| crystal | symmetry | theory | result |
|---|---|---|---|
| Sr2O(CN2) | R-3m | r2SCAN | energy above hull (E_hull) 27 meV per atom; cohesive energy of the solid 5.56 eV per atom; mass per unit volume 3.79 g cm⁻³ |
| ScPd14Au | P4/mmm | r2SCAN | volume-normalized absorption cross section of a small nanosphere in water (400–700 nm) 17 μm²/μm³; volume-normalized absorption cross section of a small nanosphere in water (700–1350 nm) 3.3 μm²/μm³ |
| PdPaF6 | P-1 | r²SCAN+rVV10 shifted to the HSE06 gap | long-wavelength refractive index 1.88; high-frequency dielectric constant ε_∞ 3.52; optical constant n at 589 nm 2.08; static electronic birefringence 0.276; Δn at 589 nm 0.404; E_onset (direct absorption, α = 1/μm) 2.02 eV |
| Ag2MnInSe4 | I-4 | r²SCAN+rVV10 | K_0 55 GPa |